crystal	symmetry	system	functional	remark	result
beta-Ga2O3	C2/m, No. 12	Ca_Ga–V_Ga pair, on the Ga site with 4 O neighbours at a mean 1.84 Å and the Ga site with 6 O neighbours at a mean 2.00 Å, net spin 0 μB at charge -2 and 1 μB at charge -3, in a metastable form at charge -2	hybrid DFT (HSE06)	one charge is never the lowest (negative U); may be a broken-symmetry spin state; the pair isn't bound at some charges; an unsure charge correction; such energies were too low in their lab check	vertical emission energy for radiative electron capture at charge state -2 1.19 eV; E_opt (vertical), electron photoionization to the conduction band from charge -3 3.61 eV
gaseous ZnEt(NEt2)	-	name: (diethylamido)(ethyl)zinc	binary-encounter-Bethe (BEB) theory on G0W0 levels//ωB97X-D3(BJ)	not checked against measurements	electron energy at the peak of the ionisation cross section 78 eV
F2 on a GaN(0001) slab with NH2 on three out of four top Ga atoms and NH3 on the others	-	coverage 0.95 per nm², reacted: split into F (unbound) and F (on Ga), 1 F-F bond opened	rev-vdW-DF2//r2SCAN+rVV10	not checked against measurements; the slab has an unscreened polarization field; other products may be lower	energy of reactive adsorption from the gas phase, negative for exothermic adsorption -5.20 eV
bare Ru(0001) surface	-	gain peak (mostly the symmetric N-H stretch of NH2 bonded to two Ru) in the infrared difference spectrum (after less before, reacting groups only, field normal to the surface, 20 cm-1 line width) of the step NH3 → NH2* + H* (NH3 dissociates at a bond to H), 1.0 nm² cell	r2SCAN+rVV10	not checked against measurements; the product may have lower forms	IR band strength gained per cell, quoted for a single line with the same peak height 1.5 km/mol
bare p(2×2) buckled-dimer (100) surface of silicon modified by adding 10.2 chlorine atoms per square nanometer	-	recoil ejection of Si from the surface, kick along the outward normal to the Si atom and not to its ligands, which has 1 Si-Si and 3 Si-Cl bonds to the surface or its ligands and lies 1.03 Å below the highest atom, 1.18 nm² cell at 0 K, one trajectory after a recoil of 4.316 eV	r2SCAN molecular dynamics	-	potential energy gain after 50.89 fs 3.37 eV
AlH3(N(CH3)3) adsorbed on Al/Ir-terminated IrAl(110) precovered with 9.8 F per nm²	-	1.02 nm² cell	r2SCAN+rVV10//rev-vdW-DF2	the same calculation in rev-vdW-DF2 missed its lab check on clean surfaces; the surface itself rearranges; a bond is so stretched that an adsorbate may be little more than its pieces; the layer rearranges into a lower form than its reference; it may split as it lands; the layer has a lower arrangement that the search missed; the search may have missed a lower arrangement of the layer; may include a further rebuilding of the surface	adsorption energy E_ads (negative = bound) -5.59 eV
w-AlN	-	Hf_Al–V_N pair, charge -1, spin 1/2, about C1 symmetry, nucleus: Al with 4 N at 1.87 to 1.90 Å, 5.3 Å from the atom with the most spin	r2SCAN on HSE06 geometries	-	e²qQ/h of ²⁷Al -2.36 MHz; site spin magnetisation (Voronoi-cell integration) 0.010 electrons
bare NiAl(110)	-	ordered monolayer of the alkyne C6H10 (R-C≡CH → RCC* + ½ H2, R = butyl)	r2SCAN+rVV10 on rev-vdW-DF2 geometries	this kind of calculation missed its lab check	surface density that minimises the energy per molecule, of the two values 3.46 and 4.33 4.33 molecules/nm²